We ran RPBE+D3 on Cd2Zn2SiGeS8 (C2/m) and found that its mixing energy relative to CdZnGeS4 and CdZnSiS4 in the Imma structure is 0.497 meV per atom.